cubic Hg4Ni4OF13 (F-43m); DFT (r2SCAN); shear modulus: 32 GPa; elastic modulus: 87 GPa
norbergite-type Al3BO6, temperature: 300, grain: 20; DFT (r2SCAN); κL along c at room temperature (r2SCAN-BTE): 14.30 W/m-K
triclinic Ba6Ga2N6HBr (P1); a learned potential, on a structure that the potential relaxed and DFT didn't; V_MLIP (MLIP-relaxed geometry, not DFT-relaxed): 23.68 Å³ per atom; ΔEf with both energy and relaxation from an ML potential instead of DFT: -0.828 eV per atom; MLP-predicted formation energy with respect to competing phases for a structure relaxed by the MLP only, without DFT: 52 meV atom⁻¹
cubic Hf3ZrC4 (Pm-3m); DFT (r2SCAN); magnetic moment per atom: 0.00 μ_B/atom